Computed values

LiSbSeS [Cc] by HSE06 hybrid DFT → volume per atom 24 Å3/atom
GaMg2Y [Cmcm] by r2SCAN meta-GGA → volume per atom 24 Å3/atom
GaRa2SbO6 [Fm-3m] by r2SCAN meta-GGA → volume per atom 14 Å3/atom
iron oxyfluoride (FeOF) [Pmn21] by r2SCAN+rVV10 → volume per atom 11 Å3/atom